| Crystal | Case | Theory | Remark | Change in s-orbital occupation in the atomic sphere relative to the same atom in the defect-free structure |
|---|---|---|---|---|
| amorphous InGaZnO₄ | Ga atom (with a share of the trapped electrons; neighbours O at 1.94, 1.95 and 1.97 Å; nearest metal Zn at 2.44 Å; 1.47 Å from the defect) at an O vacancy holding one H (charge -1; as H on metal; the missing O was bonded to 3 In and 1 Ga; nearest metals Ga at 1.5 Å, Zn at 1.9 Å, Ga at 2.2 Å, Zn at 3.2 Å and Ga at 3.3 Å) | r2SCAN | a learned potential made the glass; metals trap two of the electrons, and in HSE06 such forms are almost never as stable as charge +1 | 0.11 |